With r²SCAN+D3(BJ), we obtain for monoclinic TaMoS4 (Pc) an average spacing between adjacent layers of 6.050 Å.